Calculated properties

a shorted capacitor of wurtzite Ga0.67Sc0.33N (0001) between Ta-ended TaN(111) electrodes, 8 cation planes thick, ordered alloy with zigzag chains of the rarer cation, rock-salt TaN strained to fit the film, single domain, at the interface that the polarization points away from | r²SCAN+rVV10 (remark: not checked against measurements; the electrode is strained by up to 6.5%; an interface reacted) | number of contacts per unit area between film N and electrode Ta atoms: 31.7 per nm² | minimum distance between N in the film and Ta in the electrode: 1.95 angstrom | average N(film)–Ta(electrode) bond length: 2.06 angstrom | number of contacts per unit area between film Ga and electrode Ta atoms: 21.1 per nm² | minimum distance between Ga in the film and Ta in the electrode: 2.73 angstrom | average Ga(film)–Ta(electrode) bond length: 2.90 angstrom
a shorted capacitor of wurtzite Al0.67Sc0.33N (0001) between Ta-ended TaN(111) electrodes, 8 cation planes thick, ordered alloy with zigzag chains of the rarer cation, rock-salt TaN strained to fit the film, abrupt single-domain model, at the interface that the polarization points away from | r²SCAN+rVV10 (remark: not checked against measurements; the electrode is strained by up to 5.4%) | number of contacts per unit area between film N and electrode Ta atoms: 10.9 per nm² | minimum distance between N in the film and Ta in the electrode: 2.03 angstrom | average N(film)–Ta(electrode) bond length: 2.09 angstrom | number of contacts per unit area between film Al and electrode Ta atoms: 21.7 per nm² | minimum distance between Al in the film and Ta in the electrode: 3.04 angstrom | average Al(film)–Ta(electrode) bond length: 3.18 angstrom
capacitor at V = 0 (film: wurtzite Al$_{0.75}$Sc$_{0.25}$N (0001), both electrodes: TaC (111) with Ta termination), 8 cation planes thick, ordered alloy with zigzag chains of the rarer cation, rock-salt TaC strained to fit the film, abrupt single-domain model, at the interface that the polarization points away from | r²SCAN+rVV10 (remark: not checked against measurements) | number of contacts per unit area between film N and electrode Ta atoms: 11.1 per nm² | minimum distance between N in the film and Ta in the electrode: 2.09 angstrom | average N(film)–Ta(electrode) bond length: 2.11 angstrom | number of contacts per unit area between film Sc and electrode Ta atoms: 8.4 per nm² | minimum distance between Sc in the film and Ta in the electrode: 3.17 angstrom | average Sc(film)–Ta(electrode) bond length: 3.17 angstrom
capacitor at V = 0 (film: wurtzite AlN (0001), both electrodes: TaC (111) with Ta termination), 8 cation planes thick, rock-salt TaC strained to fit the film, abrupt single-domain model, at the interface that the polarization points away from | r²SCAN+rVV10 (remark: not checked against measurements) | number of contacts per unit area between film N and electrode Ta atoms: 12.0 per nm² | minimum distance between N in the film and Ta in the electrode: 2.13 angstrom | average N(film)–Ta(electrode) bond length: 2.13 angstrom | number of contacts per unit area between film Al and electrode Ta atoms: 36.0 per nm² | minimum distance between Al in the film and Ta in the electrode: 3.22 angstrom | average Al(film)–Ta(electrode) bond length: 3.22 angstrom